DFT results

[r2SCAN+rVV10] CsYGe₂Cl₈ in P1̄: nearest neighbours (Ge–Cl) = 2.23 Å, nearest neighbours (Y–Cl) = 2.58 Å, nearest neighbours (Cs–Cl) = 3.46 Å
[r²SCAN] YCuMgSe₃ in P2₁/m: electrons per atom (filled shells, Y 4d) = 1.8, electrons per atom (filled shells, Cu 3d) = 9.8, band centre from the valence band top (filled shells, Cu 3d) = -2.26 eV, electrons per atom (filled shells, Se 4p) = 5.0, band centre from the valence band top (filled shells, Se 4p) = -3.02 eV